## silicon(IV) oxide (P1), iron replacing silicon (FeSi) (site 4 of 4), substituted fraction x = 1/8
DFT (PBEsol) results
unit-cell edge length a: 4.977 Å
length of lattice vector b: 6.783 Å
lattice constant c: 7.193 Å
mean dopant–neighbour distance over the 4 closest atoms: 1.767 Å
change in average atomic volume: 1.043 %